Simulation summary

According to PET-OMat-S (machine-learned potential), Co2Al3 (No. 164) has a bulk modulus of 136 GPa.

According to DFT-PBEsol, Ti2WMn3 (No. 123) has a bulk modulus of 231 GPa.

At the DFT-PBEsol level, Zr6O2N (No. 162) shows a bulk modulus of 171 GPa.

At the DFT-r2SCAN level, Ni3Fe (I4/mmm) (on the lattice of Ni3Al) shows a bulk modulus of 195 GPa.

According to PET-MAD-S 1.6 (machine-learned potential), CsLiCdF6 (No. 163) has a bulk modulus of 24 GPa.

According to DFT-PBEsol, La3Ru2Pb3 (No. 12) has a bulk modulus of 72 GPa.

According to MACE-MPA-0 (machine-learned potential), Mg3Ni2In2 (No. 166) has a bulk modulus of 59 GPa.

At the DFT-r2SCAN level, Fe3CoNi12 (P4/mmm) shows a bulk modulus of 213 GPa.

According to SevenNet-l3i5 (machine-learned potential), Cu2CdSiSeS3 (No. 1) has a bulk modulus of 66 GPa.

According to DFT (LDA), AgNa2Cl3 (No. 164) (on the lattice of KNa2Cl3) has a bulk modulus of 21 GPa.

According to DFT-PBEsol, Be4CdSnS6 (No. 10) has a bulk modulus of 89 GPa.

According to GFN1-xTB (tight binding), Rh7Au (No. 225) has a bulk modulus of 183 GPa.

At the AM05 level, MgPd2Ag (Fm-3m) shows a bulk modulus of 128 GPa.

According to PET-OMat-S (machine-learned potential), Hf3Zr3CoSb2 (No. 189) has a bulk modulus of 115 GPa.

At the PET-OMat-S (machine-learned potential) level, UCu2Si2 (No. 139) shows a bulk modulus of 121 GPa.

At the PET-OMat-S (machine-learned potential) level, Mg2Lu2Pt3 (No. 166) shows a bulk modulus of 93 GPa.